Calculated properties

With SevenNet-l3i5 (machine-learned potential), we obtain for LuGa3C3 (space group Cc, #9) a formation energy of 0.21 eV/atom.
With AM05, we obtain for MnScSb2 (space group P-3m1) (remark: doubtful: it includes the strain energy of another functional's geometry) a formation energy of -0.37 eV/atom.
Calculations on NaScRuH6 (space group F-43m, #216) with PBEsol+U+SOC yield a hole effective mass mh* harmonically averaged over directions of 4.808 mₑ.
Calculations on Sc2AsSb (space group R-3m, #166) with LDA (remark: doubtful: it includes the strain energy of another functional's geometry) yield an energy relative to the P4/mmm ordering of -52.17 meV atom⁻¹.
Calculations on PbCdSn2Se4 (space group Fmmm, #69) with PBEsol yield an a of 8.390 Å, a unit cell dimension b of 8.422 Å, a unit-cell parameter c of 11.71 Å, a ρ_calc of 7.005 g/cc and a mean distance to the closest neighbouring atom of 2.876 Å.
With PBEsol, we obtain for bismuth (space group Pnma, #62) an a of 6.371 Å, a unit cell dimension b of 4.599 Å, a unit-cell parameter c of 4.531 Å, a ρ_calc of 10.46 g/cc and a mean distance to the closest neighbouring atom of 3.213 Å. Measurements on Bi (rhombohedral, R-3m) find a density of 9.8 g/cm³ (298 K).
Calculations on Al2GeSe (space group I-42d) with SevenNet-0 (machine-learned potential) (remark: without LO-TO splitting) yield a highest Γ-point phonon frequency of 305 1/cm.
With PET-OMat-S (machine-learned potential), we obtain for HfIr5Al4 (space group P4/mmm) a Voigt–Reuss–Hill shear modulus of 107.1 GPa, an E_VRH of 277.2 GPa, an elastic stiffness c11 of 397.8 GPa, an elastic stiffness c12 of 117.4 GPa, an elastic stiffness c13 of 152.3 GPa and an elastic stiffness c33 of 378.1 GPa.